{"compound": "SiH3 adsorbed on the Si-terminated (111) face of NiSi2 after preadsorption of 5.2 CH3 species per nm²", "system": "1.15 nm² cell", "method": "RPBE//rev-vdW-DF2", "remark": "the same calculation in rev-vdW-DF2 missed its lab check on clean surfaces", "ΔE_form (ref. SiH4(g) and H2(g)) [eV]": 0.20, "ΔE_ads relative to the clean surface (positive = weaker adsorption) [eV]": 0.49}
{"compound": "amorphous phase of In-Ga-Zn-O with 3:2:1 cation stoichiometry", "system": "Zn atom (bonded to 4 O; 3.53 Å from the defect) at an O vacancy (charge 0; the missing O was bonded to 3 In; nearest metals In at 1.7 Å, In at 2.0 Å, In at 2.3 Å, Ga at 3.0 Å and Ga at 3.5 Å)", "method": "HSE06 on r2SCAN geometries", "remark": "such values missed their lab check; a learned potential made the glass; the sign means little, as η is near 1", "C_Q(⁶⁷Zn) [MHz]": -7.5}
{"compound": "step Al(N(CH3)2)3* ⟶ Al(N(CH3)2)2* + N(CH3)2* over Al/Sc-terminated Al3Sc(111) bearing 6.9 × 10¹⁴ Cl atoms cm⁻²", "system": "2.03 nm² cell", "method": "harmonic transition-state theory on optB88-vdW//rev-vdW-DF2", "remark": "the same calculation in rev-vdW-DF2 missed its lab check on clean surfaces' barriers; the layer rearranges into a higher form than its reference, and a lower one may exist; may be too fast, as any rise to the separated fragments isn't counted", "log10 of the forward rate constant in s⁻¹ at 200 °C": 6.4, "log10 of the forward rate constant in s⁻¹ at 300 °C": 7.5, "log10 of the forward rate constant in s⁻¹ at 400 °C": 8.2}
{"compound": "amorphous phase of In-Ga-Zn-O with 10:1:1 cation stoichiometry", "system": "O atom (bonded to 4 In; 2.53 Å from the defect) at an O vacancy (charge +2; the missing O was bonded to 2 In and 1 Ga; nearest metals Ga at 1.3 Å, In at 2.4 Å, In at 2.5 Å, Zn at 2.9 Å and In at 3.3 Å)", "method": "HSE06 on r2SCAN geometries", "remark": "such values missed their lab check; a learned potential made the glass; includes a lasting rearrangement of the glass", "¹⁷O C_Q [MHz]": 3.33}
{"compound": "gaseous Ru(PH3)", "system": "name: (phosphine)ruthenium", "method": "binary-encounter-Bethe (BEB) theory on G0W0 levels//ωB97X-D3(BJ)", "remark": "not checked against measurements; a species has a lower, rearranged form", "electron-impact total ionization cross section (TICS) at 50 eV [Å²]": 14.1, "electron-impact total ionization cross section (TICS) at 70 eV [Å²]": 14.2, "electron-impact total ionization cross section (TICS) at 100 eV [Å²]": 13.3, "electron-impact total ionization cross section (TICS) at 200 eV [Å²]": 10.2, "electron-impact total ionization cross section (TICS) at 500 eV [Å²]": 5.83, "electron-impact total ionization cross section (TICS) at 1000 eV [Å²]": 3.50}
{"compound": "MoO2(acac)2 adsorbed on Mo(321) precovered with 5.4 Si per nm²", "system": "1.67 nm² cell, acac: acetylacetonate", "method": "rev-vdW-DF2", "shortest adsorbate-to-substrate Mo–Si bond distance [Å]": 2.50, "shortest Mo_ads–Mo_surf distance [Å]": 2.97, "shortest adsorbate-to-substrate O–Mo bond distance [Å]": 2.03, "length of the longest C-C bond within the adsorbed species [Å]": 1.50, "largest Mo-O bond length inside the adsorbate [Å]": 2.16, "largest C-O bond length inside the adsorbate [Å]": 1.29}
{"compound": "hydroxylated α-cristobalite SiO2(101) with 4.9 single silanols per nm²", "system": "etch step (*NH)(*O)2SiF + HF(g) + NH3(g) → (*O)2SiF2···*NH2 + NH3(g) (HF adding across the Si-N back bond, with NH3 as the proton's relay; NH in place of one of the site's O neighbours), 1.63 nm² cell", "method": "HSE06-D3(BJ)//r2SCAN+rVV10", "remark": "r2SCAN+rVV10 missed its lab check on barriers; a higher saddle may lie on the way; the saddle covers only a later part of the step", "activation barrier relative to the adsorbed state [eV]": 0.63, "transition-state energy relative to the separated reactants [eV]": -0.86, "overall energy barrier, desorption included (largest energy rise from any state to any later state) [eV]": 1.04}
{"compound": "tetragonal HfSiO4 (hafnium silicate)", "space_group": "I41/amd, no. 141", "system": "N-for-O substitution paired with a Si-on-Hf antisite (NO–SiHf), in its lowest form at each charge", "method": "DFT (r2SCAN)", "remark": "not checked against measurements", "(1+/0) CTL above the VBM [eV]": 1.35, "linear pressure coefficient of ε(+1/0) − E_VBM [meV/GPa]": -4, "pressure coefficient of the depth of the (+1/0) charge transition level below the conduction band edge [meV/GPa]": 29}
{"compound": "OH-functionalized amorphous InGaZnO4 (6.9 groups/nm²)", "system": "reaction O-H* + InCp → O-In* + CpH (first ligand exchange), 1.16 nm² cell", "method": "transition-state theory on rev-vdW-DF2//r2SCAN+rVV10", "remark": "r2SCAN+rVV10 missed its lab check on barriers; a higher saddle may lie on the way; one patch of a glass that a learned potential made", "log10 of the gas-surface reaction rate per available site (s⁻¹) at a reactant partial pressure of 1 Torr and 200 °C": 4.4, "log10 of the gas-surface reaction rate per available site (s⁻¹) at a reactant partial pressure of 1 Torr and 300 °C": 3.9, "log10 of the gas-surface reaction rate per available site (s⁻¹) at a reactant partial pressure of 1 Torr and 400 °C": 3.6, "base-10 logarithm of the forward reaction rate constant (s⁻¹) from the adsorbed complex at 100 °C": 7.3, "base-10 logarithm of the forward reaction rate constant (s⁻¹) from the adsorbed complex at 200 °C": 8.5, "base-10 logarithm of the forward reaction rate constant (s⁻¹) from the adsorbed complex at 300 °C": 9.4}
{"compound": "β-phase Si3N4 (10-10) surface with areal densities of 4.5 NH2/nm² and 4.5 NH/nm²", "system": "band of the wag of NH2 bonded to Si (one mode per cell) at the reacting site after the step N-H* + SiMe3(NMe2) → N-SiMe3* + HNMe2, 1.3 nm² cell", "method": "r2SCAN+rVV10", "remark": "such values missed their lab check in r2SCAN+rVV10; the product may have lower forms; less sure, as it couples to atoms that were held", "harmonic frequency [cm-1]": 717}
{"compound": "gas-phase EI fragmentation SnF4(AsH3) + e⁻ → [SnF3(AsH3)]⁺ + F + 2e⁻", "method": "CCSD(T)//ωB97X-D3(BJ)", "remark": "not checked against measurements", "minimum energy thermochemically required for the reaction at 0 K [eV]": 12.39}
{"compound": "an As vacancy near the interface of Al2O3 on In0.5Ga0.5As(110)", "system": "3.1 Å into the In0.5Ga0.5As from interface 1, the upper (110) face of In0.5Ga0.5As against Al2O3, at a site bonded to 2 Ga + 2 In, Fermi level at the VBM of In0.5Ga0.5As, against grey As", "method": "HISS", "remark": "one site in one model; includes a wider rearrangement of the stack; not converged with the cell's size; not checked against measurements", "defect formation energy in charge state -1 [eV]": 3.07, "defect formation energy in charge state -2 [eV]": 4.38, "defect formation energy in charge state -3 [eV]": 5.55}
{"compound": "GeSe (amorphous)", "system": "reaction Ge-Se + H2O → Ge-OH + H-Se of one molecule with one Ge-Se bond, at one 2.43 Å bond picked for a low transition state, with the attacked Ge bonded to 2 Se and 2 Ge, and the leaving Se to 2 Ge at an angle of 94° to the bond, before the molecule comes", "method": "r2SCAN+rVV10", "remark": "a learned potential made the glass", "atoms-in-molecules (AIM) charge on the Ge undergoing attack [e]": 0.51, "Bader charge q(Se) of the leaving atom [e]": -0.52}
{"compound": "amorphous Ga-Zn oxide (Ga:Zn = 2:1)", "system": "O atom (neighbours Ga at 1.83 Å (which has 4 O), Zn at 1.89 Å (3 O), Zn at 2.06 Å (4 O); 3.32 Å from the defect) at an O vacancy (charge 0; the missing O was bonded to 2 Ga and 1 Zn; nearest metals Ga at 1.2 Å, Ga at 1.5 Å, Zn at 2.7 Å, Ga at 3.5 Å and Zn at 3.6 Å), 1 eV broadening, energy scale calibrated to ZnO's measured peak", "method": "LAK with a full core hole on r2SCAN geometries", "remark": "such values missed their lab check; a learned potential made the glass; includes a lasting rearrangement of the glass", "oxygen K-edge XAS onset (0.25 Mb cross-section threshold) [eV]": 532.00, "absorption-weighted mean photon energy ⟨E⟩ at the O K edge from 528 to 548 eV [eV]": 538.47, "1st peak energy in O K-XANES (of 3 peaks) [eV]": 533.4, "energy of the 2nd of 3 peaks in the O K-edge XANES [eV]": 537.9, "O K-edge absorption peak energy (3rd of 3 peaks) [eV]": 542.8}
{"compound": "reaction Ru(Me-amd)(CO)* → Ru(Me-amd)* + CO* on Al/Ru-terminated RuAl(110)", "system": "Me-amd: N,N'-dimethylacetamidinate", "method": "r2SCAN+rVV10//rev-vdW-DF2", "remark": "this method puts whole depositions too far uphill; the slab's lower magnetic state isn't used", "surface reaction energy ΔE, each adsorbate in its own cell [eV]": -0.06}
{"compound": "BH2 adsorbed on Ir(111) precovered with 7.8 Cl per nm²", "system": "1.03 nm² cell", "method": "optB88-vdW//rev-vdW-DF2", "remark": "the same calculation in rev-vdW-DF2 missed its lab check on clean surfaces; the layer rearranges into a higher form than its reference, and a lower one may exist; an adsorbed state may be short-lived; the search may have missed a lower arrangement of the layer", "ΔE_form (ref. BH3(g) and H2(g)) [eV]": -1.36, "ΔE_ads relative to the clean surface (positive = weaker adsorption) [eV]": 0.66}
{"compound": "a single Rh adatom on two layers of pseudomorphic Rh on Cu(111)", "method": "transition-state theory on PBEsol", "remark": "not checked against measurements; a lower route may have been missed; the adatom is partly embedded, or the surface buckles under it; the added element's arrangement is assumed; the prefactor is assumed, and may be tenfold off", "rate constant kex(25 °C) per path for exchange with a surface atom [s⁻¹]": 0.0043, "rate constant kex(100 °C) per path for exchange with a surface atom [s⁻¹]": 6.0, "rate constant kex(250 °C) per path for exchange with a surface atom [s⁻¹]": 25000, "rate constant kex(400 °C) per path for exchange with a surface atom [s⁻¹]": 2.7e+06}
{"compound": "cubic AuAl2 (purple plague)", "space_group": "Fm-3m, no. 225", "system": "free-standing 0.48 nm diameter [100] nanowire, 6 atoms per repeat, as Al4Au2, 300 K, current along the wire", "method": "DFT (r2SCAN)", "remark": "not checked against measurements; very sensitive to the Fermi level; another spin state competes", "G_ball [G₀]": 1.74, "ballistic electrical conductance divided by cross-section area [×10¹⁵ S/m²]": 0.749, "ballistic conductance per unit area relative to bulk": 1.02, "conductivity normalised by its bulk value at the same constant τ": 0.676}
{"compound": "a free-standing (101) film of 6 cation layers cut from tetragonal (P42/nmc) Hf0.5Zr0.5O2", "system": "indexed on a 3.6 × 3.6 × 5.2 Å cell, Hf and Zr in alternate planes, bare, doped with 1 La for Hf and 1 F for O per 45 Å² cell, dopants in the middle layers", "method": "r2SCAN+rVV10", "remark": "not checked against measurements; the doped film is only metastable; the k-mesh can miss a band edge", "higher of the two faces' vacuum levels minus the valence band edge energy [eV]": 7.13, "lower of the two faces' vacuum levels minus the valence band edge energy [eV]": 6.96, "electron affinity Eea of the termination with the higher vacuum energy [eV]": 3.04, "electron affinity Eea of the termination with the lower vacuum energy [eV]": 2.86, "computed Eg (counting any surface states) [eV]": 4.09}
{"compound": "Si(NH2)2(OH)-NHSiH3 + H2O reaction in aqueous solution (Si–N cleavage, silicon nitride cluster model)", "system": "2 further explicit waters, in pure water, associative path", "method": "ωB97M-V/C-PCM//B3LYP-D4", "remark": "this method missed its lab check; in ωB97M-V/SMD it lies below a neighboring minimum, so is no barrier from that side", "Gibbs energy ΔG of transition state 3 (hydrogen transfer step) with respect to infinitely separated reactants at 25 °C [kJ/mol]": 41.6}
{"compound": "AlF3 (aluminum fluoride)", "system": "recoiling F atom, α-AlF3 structure, bonded to 2 Al, 176-atom cell at 0 K, kicked along [0.7 0.3 -1 0.95], 28° from pointing at a bonded neighbour, on a line that passes 0.8 Å from the F atom 5.0 Å ahead, one trajectory after a recoil of 42.8 eV", "method": "r2SCAN molecular dynamics", "time of maximum potential energy [fs]": 67.2, "recoil atom displacement at peak potential energy [Å]": 3.55, "shortest Al-Al interatomic distance in the supercell during the trajectory [Å]": 2.81, "minimum Al–F distance reached in the cell [Å]": 1.15, "shortest F-F interatomic distance in the supercell during the trajectory [Å]": 1.32}
{"compound": "alpha-Al2O3", "space_group": "R-3c", "system": "C on Al's site next to Ga on Al's site, charge +3, C1 symmetry, atom: the defect's C, with 3 O as neighbours", "method": "DFT (r2SCAN)", "largest eigenvalue of the on-site force-constant matrix (all other atoms held fixed) [eV/Å²]": 68.0, "on-site force constant along the intermediate principal axis (all other atoms fixed) [eV/Å²]": 64.9, "self-force constant along the softest principal axis with the rest of the lattice frozen [eV/Å²]": 23.8}
{"compound": "reaction Ni(tmeda)Cl2* → NiCl2* + tmeda* on Ni/Si-terminated NiSi(111) precovered with 5.2 CH3 per nm²", "system": "1.54 nm² cell, tmeda: tetramethylethylenediamine", "method": "RPBE//rev-vdW-DF2", "remark": "DFT didn't follow the whole path; may be bound too weakly, as this method favours another spin; the reactant is unbound in this method, so this means little", "transition-state energy relative to the adsorbed reactant [eV]": 1.50}
{"compound": "fluorinated (-111) surface of monoclinic HfO2 with 18.3 fluorine atoms per square nanometer", "system": "one impact of a neutral 25 eV Xe atom, incident along the normal, aimed at a point 0.1 Å from the highest Hf atom, on a line that passes 0.54 Å from F 1.8 Å above the top and 0.10 Å from Hf at the top, slab at 0 K, depths below the host's highest atom, negative above it", "method": "r2SCAN molecular dynamics", "remark": "one trajectory, not a mean", "projectile depth d(t = 1.3 fs) [Å]": -5.35, "projectile depth d(t = 11.6 fs) [Å]": -4.73, "projectile depth d(t = 22.3 fs) [Å]": -4.08, "projectile depth d(t = 33.2 fs) [Å]": -3.46, "projectile depth d(t = 47.1 fs) [Å]": -2.80, "projectile depth d(t = 63.7 fs) [Å]": -2.14}